Calculated properties

## (110) face of silicon with every top atom singly terminated by hydrogen and a subsequent HF loading of 3.2 nm⁻², recoil ejection of SiH2F from the surface, recoil group: whole SiH₂F, direction: outward normal, surface attachment: 1 Si-Si bond, depth of group's Si below highest atom: 0.95 Å, cell: 1.25 nm², temperature: 0 K
r2SCAN meta-GGA results
remark: Bader's method divides the host's own bonds unreliably
Bader charge of the kicked Si (before the kick): 2.02 e
mean Bader charge of the Si bonded to it (before the kick): 0.65 e